Calculated properties

DFT-r2SCAN gives Ge substituting for P at the P core of a 30° Shockley partial in BP (F-43m, no. 216) (Burgers vector 1/6⟨112⟩, line along ⟨110⟩, glide plane (111), core structure: glide set, with its core atoms paired along the line, one defect per 12.8 Å of line) a d_min(Ge–X) in bulk, X = any neighboring atom, charge state -1 of 2.04 Å and a Lowdin charge of Ge, bulk defect in charge state -1 of 0.44 e.